{"formula": "wurtzite-structure GaN containing 25 at.% beryllium and 25 at.% zirconium relative to total cations", "case": "stress-free, single Ga24Be12Zr12N48 special quasirandom structure, collective polarization reversal through the hexagonal-BN-like intermediate", "xc": "r2SCAN+rVV10", "remark": "not checked against measurements", "ferroelectric switching barrier [meV per formula unit]": 219.5, "ΔE between final and initial polarization states, E_final − E_initial, with dopants kept on their original sites [meV per formula unit]": 17.7, "Ps = ΔP/2 along the c axis [μC cm⁻²]": 107.4}
{"formula": "bond-breaking attack by aqueous OH⁻, with N(CH3)4⁺ present, on the Si–O bond of the low-k SiOCH model cluster Si(OSiH3)(CH3)2–OSiH3", "case": "3 additional explicit water molecules, 1 M preassociated etchant, associative pathway", "xc": "PBE0-D3(BJ)/SMD//B3LYP-D4", "remark": "this method missed its lab check", "Gibbs free energy of association of the separated reactants into the reactant complex at 25 °C [kJ mol⁻¹]": 27.4, "free energy of the Si–O bond-forming transition state TS1 relative to the isolated reactants at 25 °C [kJ mol⁻¹]": 64.2, "Gibbs free energy change for forming the intermediate adduct from the separated reactants at 25 °C [kJ mol⁻¹]": 43.3, "G_rel(TS2) at 25 °C (Si–O bond rupture, isolated reactants = 0) [kJ mol⁻¹]": 53.9, "Gibbs free energy of the product complex relative to the separated reactants at 25 °C [kJ mol⁻¹]": -7.9}
{"formula": "Hf at the coincidence interface of Cu(111) with two sheets of graphene", "case": "one solute atom per 0.66 nm², matched at 12:13 surface cells, rotated by 16.1°, graphene strained by -1.5% and -1.5%", "xc": "r2SCAN+rVV10", "remark": "not checked against measurements; an idealized interface, with no sites tried inside the graphene", "impurity segregation energy from substitutional solution in bulk copper, energetically most favourable site (negative if bound) [eV]": -0.67}
{"formula": "a bilayer of SnSSe (S-Sn-Se from the bottom) on SnS2 in AbC BaC stacking", "case": "sites lettered from the bottom, anions in capitals, strained to a common lattice", "xc": "rev-vdW-DF2", "remark": "not checked against measurements", "potential step (top vacuum minus bottom vacuum) [mV]": 301.2, "rigid-layer shear mode frequency [1/cm]": 20.4, "wavenumber of the rigid-layer breathing mode [1/cm]": 31.2}
{"formula": "amorphous In-Ga-Zn oxide (In:Ga:Zn = 2:1:1)", "case": "In atom (bonded to 6 O; 3.78 Å from the defect) at an O vacancy with one H 2.9 Å away (charge -1; as H on metal; the missing O was bonded to 2 In, 1 Ga and 1 Zn; the metals nearest to the vacant site are Ga at 1.6 Å, In at 1.9 Å, Zn at 2.3 Å, In at 2.3 Å and Zn at 3.0 Å)", "xc": "DFT-r2SCAN", "remark": "such values missed their lab check, which had only other elements; a learned potential made the glass; it may ionize in a larger cell; metals trap two of the electrons, and in HSE06 such forms are almost never as stable as charge +1", "quadrupole coupling constant C_Q of ¹¹⁵In [MHz]": -221, "EFG tensor asymmetry": 0.16}
{"formula": "As DB with one Al, one Ga and one In back bond near the Al2O3/As-terminated In0.5Ga0.5As(001) interface", "case": "1.1 Å into the In0.5Ga0.5As from interface 1, the upper As-terminated (001) face of In0.5Ga0.5As against Al2O3, total charge 0, reaction: As• + H2 → As-H + H", "xc": "r2SCAN+rVV10", "remark": "one path at one site in one model; not checked against measurements", "ΔE_rxn (separated reactants → separated products) [eV]": 1.79}
{"formula": "activated complex in the gas-phase protolytic reaction between W(OH)3F3 and H2O that yields W(OH)4F2 and HF", "case": "reaction path with spin multiplicity 1", "xc": "ωB97X-D3(BJ)", "magnitude of the imaginary vibrational frequency [1/cm]": 110, "sum of Hirshfeld charges on the atoms of the first reactant [e]": 0.00}
{"formula": "gas-phase dissociative ionization e⁻ + CrCpF → CrF⁺ + Cp + 2 e⁻", "xc": "r2SCAN-D4//ωB97X-D3(BJ)", "remark": "not checked against measurements", "minimum energy thermochemically required for the reaction at 0 K [eV]": 11.34}
{"formula": "a-SiCN:H with 21 at.% H (modeled as Si46N32C26H28)", "case": "reaction Si-C + HCl → Si-Cl + H-C of one molecule with one Si-C bond, minimum over the sampled bonds of this type", "xc": "rev-vdW-DF2 on r2SCAN+rVV10 geometries", "remark": "the same calculation in r2SCAN+rVV10 missed its lab check on reaction energies; the glass is a bond-switching model; this glass's gap and easiest reactions may be those of defects; may be too high, as the bonds picked for it gave no value", "energy of reaction from the separated gas molecule and glass, negative when energetically favored [eV]": -1.01}
{"formula": "C", "sg": "Fd-3m", "case": "Al on C's site next to a vacancy of C, net spin 2 μB at charge -1 and 1 μB at charge -2", "xc": "DFT-r2SCAN", "remark": "such values missed their lab check", "lattice relaxation energy in charge state -1, starting from the relaxed structure of charge state -2 [eV]": 0.04, "HR factor, q = -1, starting at the q = -2 geometry": 0.36, "effective phonon frequency ħΩ for charge state -1 in the -1/-2 configuration coordinate diagram [meV]": 99, "effective phonon frequency ħΩ for charge state -2 in the -1/-2 configuration coordinate diagram [meV]": 95, "PL FWHM (0 K, hole capture, initial charge -2) [eV]": 0.14}
{"formula": "titanium mononitride", "sg": "Fm-3m, no. 225", "case": "potassium diffusing by the vacancy mechanism, Ti sublattice, paired with V_Ti, rich limits at the elemental references or the onset of spontaneous vacancy formation, other compounds not considered", "xc": "DFT-r2SCAN", "remark": "this method missed its lab check; diffusion in real samples may be far faster", "activation energy for diffusion including vacancy formation in the titanium-rich limit [eV]": 5.79, "activation energy for diffusion including vacancy formation in the nitrogen-rich limit [eV]": 3.57}
{"formula": "substrate-free HfO2 film with a thickness of 8 cation layers, cut parallel to the (011) plane of the polar Pca21 crystal", "case": "polarization along c, fluorine substituted for oxygen 2:1 on both surfaces, 3 O replaced per surface per 37 Å² cell", "xc": "one-shot HSE06 on r2SCAN+rVV10 orbitals and geometries", "remark": "not checked against measurements; the bare film is only metastable", "IP − IP_bare (each from the bulk valence band edge and averaged over both faces) [eV]": 2.98}